Computed values

Calculations on orthorhombic Cs3Rb2Ca2As3 (Imm2) with RPBE (remark: doubtful: it includes the strain energy of another functional's geometry) yield an alloy formation enthalpy from the I4/mmm parent compounds Rb5Ca2As3 and Cs5Ca2As3 of 3.278 meV atom⁻¹.